formula & case & functional & remark & result \\
\hline
amorphous HfO$_{2}$ film surface with an areal OH density of 6.7/nm² & reaction [C4H10O3P]H* + HfCl4 → [C4H10O3P]HfCl3* + HCl at a full inhibitor layer of butylphosphonic acid (bound by BuPO3H2 + OH* → PC4H10O3* + H2O; 3.3 per nm²), lateral cell area: 1.19 nm² & ωB97M-V//r²SCAN+rVV10 & not checked against measurements; an unconfirmed saddle; one patch of a glass that a learned potential made & ΔE‡ relative to the separated reactants -0.94 eV; energy barrier with respect to the adsorbed state 0.63 eV \\
SiOCH, modeled as methylated amorphous SiO$_{2}$ with 2.8 Si-CH$_{3}$ and 1.4 OH per nm² & reaction [C2H3O2]* + CoCp2 → C5H5* + [C2H3O2]Co(C5H5) (CoCp2 = bis(cyclopentadienyl)cobalt) at a full inhibitor layer of acetic acid (bound by AcOH + OH* → C2H3O2* + H2O; 0.7 per nm²), lateral cell area: 1.45 nm² & optB88-vdW//r²SCAN+rVV10 & not checked against measurements; a higher saddle may lie on the way; from a constrained structure, not a true saddle; its electronic state is in doubt; one patch of a glass that a learned potential made; the slab may have a lower form & ΔE‡ relative to the separated reactants 2.11 eV; energy barrier with respect to the adsorbed state 2.86 eV \\
W (110), bare & reaction HfCp(NMe2)3 → Hf(C5H5)(NMe2)2* + NMe2* (HfCp(NMe2)3 = (cyclopentadienyl)tris(dimethylamido)hafnium) at a full inhibitor layer of trimethoxy(propyl)silane (bound by Si(nPr)(OMe)3 → SiC5H13O2* + CH2O* + ½ H2; 2.0 per nm²), lateral cell area: 1.48 nm² & optB88-vdW//r²SCAN+rVV10 & not checked against measurements; from a constrained structure, not a true saddle; the inhibitors move aside, over an unknown barrier & ΔE‡ relative to the separated reactants 3.07 eV; energy barrier with respect to the adsorbed state 4.24 eV; shift of the transition-state energy by the inhibitor, inhibited less uninhibited surface, each at its best site 5.31 eV \\
Cu (111), bare & reaction HfCp(NMe2)3 → Hf(C5H5)(NMe2)2* + NMe2* (HfCp(NMe2)3 = (cyclopentadienyl)tris(dimethylamido)hafnium) at a full inhibitor layer of pyrrole (bound by pyrrole → C4H4N* + ½ H2; 4.0 per nm²), lateral cell area: 1.48 nm² & rev-vdW-DF2//r²SCAN+rVV10 & not checked against measurements; an unconfirmed saddle; the inhibitors move aside, over an unknown barrier & ΔE‡ relative to the separated reactants 0.69 eV; energy barrier with respect to the adsorbed state 1.51 eV; shift of the transition-state energy by the inhibitor, inhibited less uninhibited surface, each at its best site 0.88 eV \\
amorphous InGaZnO4 with 6.9 OH per nm² & reaction [C4H9S]* + MoO2Cl2 → Cl* + [C4H9S]MoO2Cl at a full inhibitor layer of butanethiol (bound by BuSH + OH* → C4H9S* + H2O; 5.2 per nm²), 1.16 nm² cell & rev-vdW-DF2//r²SCAN+rVV10 & not checked against measurements; one patch of a glass that a learned potential made; the slab has a lower form; the top may be a constrained point on the way into the layer & ΔE‡ relative to the separated reactants 0.09 eV \\
a-Si$_{3}$N$_{4}$ with 4.3 NH$_{2}$/nm² and 4.3 NH/nm² & reaction Mo(CO)6 → Mo(CO)5* + CO at a full inhibitor layer of acetic acid (bound by AcOH + NH2* → C2H3O2* + NH3; 4.3 per nm²), lateral cell area: 1.16 nm² & ωB97M-V//r²SCAN+rVV10 & not checked against measurements; its edge-sharing tetrahedra may be unusually reactive; one patch of a glass that a learned potential made; the slab has a lower form & ΔE‡ relative to the separated reactants 1.12 eV; energy barrier with respect to the adsorbed state 1.80 eV; shift of the transition-state energy by the inhibitor, inhibited less uninhibited surface, each at its best site 0.55 eV; energy of the adsorbed products relative to the separated reactants 0.45 eV; ΔE, separated reactants → separated products 0.63 eV \\
amorphous Al$_{2}$O$_{3}$ film surface with an areal OH density of 7.2/nm² & reaction O-H* + HfCl4 → O-HfCl3* + HCl at a full inhibitor layer of bis(dimethylamino)dimethylsilane (bound by SiMe2(NMe2)2 + H* → SiC4H12N* + C2H7N; 1.8 per nm²), less one molecule per cell,, lateral cell area: 1.11 nm² & optB88-vdW//r²SCAN+rVV10 & not checked against measurements; one patch of a glass that a learned potential made; the slab has a lower form & ΔE‡ relative to the separated reactants -1.56 eV; energy barrier with respect to the adsorbed state 0.95 eV; shift of the transition-state energy by the inhibitor, inhibited less uninhibited surface, each at its best site -0.04 eV; energy of the adsorbed products relative to the separated reactants -1.65 eV; ΔE, separated reactants → separated products -1.38 eV \\
Pt (111), bare & reaction Ru(tmm)(CO)3 → Ru(tmm)(CO)2* + CO* (Ru(tmm)(CO)3 = tricarbonyl(trimethylenemethane)ruthenium) at a full inhibitor layer of ethanol (bound by EtOH → C2H5O* + ½ H2; 4.2 per nm²), lateral cell area: 1.67 nm² & optB88-vdW//r²SCAN+rVV10 & not checked against measurements; the reference layer relaxed to a lower form; the top may be a constrained point on the way into the layer & ΔE‡ relative to the separated reactants 1.99 eV; shift of the transition-state energy by the inhibitor, inhibited less uninhibited surface, each at its best site 5.02 eV \\
bare Mo(110) & reaction MoOF4 → MoF4* + O* at a full inhibitor layer of aniline (bound by aniline → C6H6N* + ½ H2; 2.6 per nm²), 1.54 nm² cell & rev-vdW-DF2//r²SCAN+rVV10 & not checked against measurements; an unconfirmed saddle & ΔE‡ relative to the separated reactants -0.22 eV; shift of the transition-state energy by the inhibitor, inhibited less uninhibited surface, each at its best site 3.26 eV \\
organosilicate glass (SiCOH) with two methyl groups to three Si (modelled as Si27C18O45H54) & reaction Si-CH3 + H2S → Si-SH + CH4 of one molecule with one Si-CH3 bond, at one 1.84 Å bond picked as typical, with the attacked Si bonded to 3 O and 1 C, and the leaving C to 3 H and 1 Si at angles of 111°, 111° and 111° to the bond & r²SCAN on r²SCAN+rVV10 geometries & barely checked against measurements; the glass is a bond-switching model; probably about 0.2 eV too low, to judge by coupled cluster on molecules & saddle-point energy (isolated molecule + pristine glass taken as zero) 2.54 eV; E$_{TS}$ − E(lowest state of the molecule beside the bond) 2.38 eV \\
bare Ru(0001) & reaction [C2H5S]* + HfCp(NMe2)3 → NMe2* + [C2H5S]Hf(C5H5)(NMe2)2 (HfCp(NMe2)3 = (cyclopentadienyl)tris(dimethylamido)hafnium) at a full inhibitor layer of diethyl sulfide (bound by Et2S → C2H5S* + C2H5*; 2.5 per nm²), 1.57 nm² cell & optB88-vdW//r²SCAN+rVV10 & not checked against measurements & ΔE‡ relative to the separated reactants 1.88 eV; energy barrier with respect to the adsorbed state 2.98 eV; energy of the adsorbed products relative to the separated reactants 0.75 eV; ΔE, separated reactants → separated products 1.78 eV \\
bare TiN(100) & reaction Ru(tmm)(CO)3 → Ru(tmm)(CO)2* + CO* (Ru(tmm)(CO)3 = tricarbonyl(trimethylenemethane)ruthenium) at a full inhibitor layer of acetic acid (bound by AcOH → C2H3O2* + ½ H2; 5.6 per nm²), 1.78 nm² cell & r²SCAN+rVV10 & not checked against measurements; from a constrained structure, not a true saddle; its electronic state is in doubt & ΔE‡ relative to the separated reactants 2.83 eV; energy barrier with respect to the adsorbed state 3.32 eV; shift of the transition-state energy by the inhibitor, inhibited less uninhibited surface, each at its best site 3.60 eV \\
hydroxylated ZrO$_{2}$($\bar{1}$11) in the monoclinic phase, with 4.5 bridging OH/nm² & reaction O-H* + MoO2Br2 → O-MoO2Br* + HBr, lateral cell area: 1.33 nm² & rev-vdW-DF2//r²SCAN+rVV10 & r2SCAN+rVV10 missed its lab check on barriers & ΔE‡ relative to the separated reactants -1.70 eV \\